DFT results

## Ag2Au3F6 in R-3c
DFT-r2SCAN results
energy of formation: -1.0 eV per atom

## KNp2Cl8 in P-1
r2SCAN+U results
spin polarisation of current: 100 %

## Y3Au4Sn2Si2 in Immm
DFT-r2SCAN results
states at the Fermi level per eV per atom of its element (Y 4d): 0.53
states at the Fermi level per eV per atom of its element (Au 5d): 0.071
states at the Fermi level per eV per atom of its element (Sn 5s): 0.025
states at the Fermi level per eV per atom of its element (Sn 5p): 0.24
states at the Fermi level per eV per atom of its element (Si 3p): 0.093

## Mn2FeAl3 in P4/mmm
DFT-r2SCAN results
interband ε2 (0.5 eV): 49
interband ε2 (0.75 eV): 44
interband ε2 (1 eV): 41
interband ε2 (1.25 eV): 28
interband ε2 (1.5 eV): 25
interband ε2 (2 eV): 21